DFT results

We ran PBEsol0 on Zn4SbP3Cl4 in Cm and found that its calculated direct gap Eg,dir is 2.035 eV.
We ran HSE06+D3(BJ) on C₄H₈Cl₂N₈Zn in P2₁/c, #14 (pressure: 3 GPa) and found that its calculated direct gap Eg,dir is 5.788 eV.